A (20-1) slab of HgAg2SiSe2S2 in C2, no. 5 was studied in r²SCAN+rVV10 (remark: perhaps lowered by a distortion), where its surface energy per unit area equals 0.5 J/m^2.